Computed values

Calculations on pseudomorphic Ir on bare TaC(100) with r²SCAN+rVV10 yield a biaxial coherency strain relative to the film's own unstrained face-centered cubic (100) plane (positive in tension) of 16.2 % and a biaxial strain ε vs. bcc (100) at equal volume per atom (tensile > 0) of 3.5 %. Calculations on a pseudomorphic Ru overlayer on Pd(111) with r²SCAN+rVV10 yield an ε = (a∥ − a0)/a0, with a0 from the film's own hcp (0001) of 2.0 %. With r²SCAN+rVV10, we obtain for a pseudomorphic Ag overlayer on Pt(111) a biaxial coherency strain relative to the film's own unstrained face-centered cubic (111) plane (positive in tension) of -3.7 %. Calculations on pseudomorphic Fe on fcc Co(100) with r²SCAN+rVV10 yield an equibiaxial mismatch strain εxx = εyy relative to the film's own bcc (100) (tensile > 0) of -13.2 % and an ε∥ relative to fcc (100) at the same atomic volume (+ tensile, − compressive) of -2.6 %. Calculations on a pseudomorphic Re overlayer on Os(0001) with r²SCAN+rVV10 yield an ε = (a∥ − a0)/a0, with a0 from the film's own hcp (0001) of -0.8 %. Calculations on pseudomorphic Zr/MgO(100) with a clean substrate surface with r²SCAN+rVV10 yield an ε∥ relative to fcc (100) at the same atomic volume (+ tensile, − compressive) of -7.4 %. With r²SCAN+rVV10, we obtain for pseudomorphic Re on Au(110) an ε∥ relative to fcc (110) at the same atomic volume (+ tensile, − compressive) of 5.7 %. With r²SCAN+rVV10, we obtain for pseudomorphic Pd on Ta(100) a biaxial coherency strain relative to the film's own unstrained face-centered cubic (100) plane (positive in tension) of 19.7 % and a biaxial strain ε vs. bcc (100) at equal volume per atom (tensile > 0) of 6.7 %.